Computed values

At the r2SCAN meta-GGA level, GaRu₂YC (space group Cmcm) shows a d(log moment)/d(log volume) of 2.58 and a bulk modulus (K) of 167 GPa.

According to r2SCAN meta-GGA, Zn₆Nb₆N (space group Fd3̄m) has a B_0 of 174 GPa.

According to r²SCAN+U, WYO₄ (space group C2) has a bulk-to-shear modulus ratio of 2.17, a v_l of 5.88 km/s, a speed of sound (transverse waves) of 3.14 km/s, a mean acoustic wave velocity of 3.51 km/s, a Debye temperature θ_D of 454 K and an amorphous limit of the lattice thermal conductivity of 1.3 W/(m K).

At the r2SCAN meta-GGA level, SnZnRbCs (space group P2₁/m) shows a m_h* (∥ b) of 1.4 m_e, a m_h at 4° to [100] of 1.5 m_e and an effective mass of holes at 4° to the ab-plane normal of 4.4 m_e.

According to r²SCAN+rVV10 shifted to the HSE06 gap, Cs₆SI₂Cl₂ (space group C2/m) has a refractive index n along [010] at λ = 589 nm of 1.69, a real part of the refractive index at 589 nm with the electric field 53° off the a axis of 1.69 and a 589 nm refractive index for polarization 35° off the c-axis of 1.73.

According to r2SCAN meta-GGA, Zr3NiSi3 (space group C2/m) has a color coordinate L* of 75, a colour parameter a* of 2, a CIELAB b* of 3 and a metric chroma C*_ab of 4.

According to HSE06 hybrid DFT, Mn₂WP₁₂ (space group C2/c) has a calculated band-gap energy of 0.5 eV.

At the r2SCAN meta-GGA level, RhLaF₇ (space group P2₁/c) shows an average net Bader charge per La atom of 2.43 e, an average net Bader charge per Rh atom of 2.08 e and an average net Bader charge per F atom of -0.64 e.

At the r2SCAN meta-GGA level, Zn₃Zr₃Hf₂ (space group Immm) shows a Hf-5d N(E_F) per eV per Hf atom of 0.68, a Zr-4d N(E_F) per eV per Zr atom of 0.68 and a Zn-3d N(E_F) per eV per Zn atom of 0.009.

At the r2SCAN meta-GGA level, CrScLa₂Se₆ (space group P2₁/c) shows a per-atom electron population of the occupied La(5d) states of 1.7, a per-atom electron population of the occupied La(4f) states of 0.2, a centroid of the occupied La 4f PDOS (E_VBM = 0) of -1.53 eV, a per-atom electron population of the occupied Sc(3d) states of 1.7, a per-atom electron population of the occupied Cr(3d) states of 4.7 and a centroid of the occupied Cr 3d PDOS (E_VBM = 0) of -2.33 eV.

At the HSE06 hybrid DFT level, NbRb₆I₁₂ (space group R3̄) shows a calculated band-gap energy of 0.0 eV.

At the r²SCAN+SOC level, Ba₄OI₆ (space group P6₃mc) shows a r2SCAN band gap with spin-orbit coupling of 4.16 eV.